{"compound": "C16H14N2O4Pb", "space_group": "C2/c", "system": "(010) surface, ending in 2 H over 2 H and C2N2, from the bulk band edges", "method": "r²SCAN+rVV10", "ionization energy [eV]": 5.24}
{"compound": "Na₃BS₃ (sodium orthothioborate)", "space_group": "C2/c, no. 15", "system": "(111̄) facet, terminated by S over Na, from the bulk band edges", "method": "r²SCAN", "ionization energy [eV]": 5.05}
{"compound": "(010) Al₄SiO₈ surface", "space_group": "C2/m, no. 12", "system": "terminated by Al₄SiO₈ over Al₄SiO₈, from the bulk band edges", "method": "r²SCAN", "ionization energy [eV]": 6.63}
{"compound": "barium magnesium fluoride BaMg₂F₆", "space_group": "P4/mmm, no. 123", "system": "(100) facet, terminated by Mg₂F₄ over BaF₂, from the bulk band edges", "method": "HSE06", "ionization energy [eV]": 9.48}
{"compound": "Y4GeO8", "space_group": "Pnma", "system": "(110) surface, ending in O over YO, O and 2 O, from the bulk band edges", "method": "r²SCAN", "ionization energy [eV]": 6.21}
{"compound": "(0001) BiSb₃Te₆ surface", "space_group": "R3m, no. 160", "system": "terminated by Te over Sb, Te and Bi, from the bulk band edges", "method": "HSE06", "ionization energy [eV]": 4.80}
{"compound": "NiCoCr4S8", "space_group": "F-43m", "system": "(100) surface, ending in Ni over Cr2S4, from the bulk band edges", "method": "HSE06", "ionization energy [eV]": 6.33}
{"compound": "TlBF4", "space_group": "Pnma", "system": "(100) surface, ending in F (out of BF3) over BF2 (out of BF3), TlF, TlF, BF3, BF3 and TlF, from the bulk band edges", "method": "HSE06", "ionization energy [eV]": 9.36}
{"compound": "PbAl₂O₄ (lead aluminate)", "space_group": "Ama2, no. 40", "system": "(010) facet, terminated by Pb over 2 O, from the bulk band edges", "method": "r²SCAN", "ionization energy [eV]": 6.20}
{"compound": "(332) ordered In₁.₅Ga₀.₅O₃ surface", "space_group": "Ia3̄, no. 206", "system": "terminated by 2 O (out of In₄O₈) over O, a half-occupied layer of In₂O₂, 2 Ga, In₂O (out of In₂O₂) and O, from the bulk band edges", "method": "HSE06", "ionization energy [eV]": 7.30}
{"compound": "Cs₃U₂O₆(PO₄)", "space_group": "C2/c, no. 15", "system": "(100) facet, terminated by O over O, O and CsUP, from the bulk band edges", "method": "r²SCAN", "ionization energy [eV]": 6.03}
{"compound": "LaFeAsO (La-1111)", "space_group": "P4/nmm, no. 129", "system": "(113) facet, terminated by Fe₂As₁.₅ (out of Fe₂As₂) over La, from the bulk band edges", "method": "r²SCAN", "ionization energy [eV]": 3.73}